Simulation summary

When an O atom (bonded to 2 In and 1 Ga at 1.83 to 2.20 Å) in a-InGaZnO$_{4}$ (cooling rate 3 K/ps) (defect-free, quenched sample 1) is calculated with r2SCAN with semicore states (remark: such values missed their lab check; a learned potential made the glass), the electric quadrupole coupling constant C_Q of the O-17 nucleus is -5.06 MHz.